Calculated properties

BiSiTe3 in P-31m, trigonal; r²SCAN+rVV10; tellurium 5p occupation number per atom 4.3; DOS-weighted average of E − E_VBM over occupied Te 5p states -2.53 eV